A neutral N vacancy (2-fold site) in BaN3Cl (P21/m) (30-atom cell) was studied in HLE16 (remark: doubtful: the result may have an error that comes from the set-up or the analysis), where its largest spin moment on one atom equals 0.297 μB.
Within r2SCAN meta-GGA, Li2CaAg2As2 (R-3m, No. 166) is found to have a lattice constant a of 4.447 Å and a lattice constant c of 23.05 Å.
The point defect Ba_Sr (10-fold site) in Sr4OCl6 (strontium oxychloride) (P6_3mc, No. 186) (1-in-16 replacement) was studied in HSE06 hybrid DFT, where its calculated widest gap near the Fermi level equals 5.989 eV and its calculated gap between filled and empty levels equals 5.989 eV.
Within r2SCAN+rVV10, a neutral Pb-on-S antisite (next to 6 Pb) in PbSnS2 (R-3m) (32-atom cell, from the pure elements) is found to have a formation energy of 3.35 eV.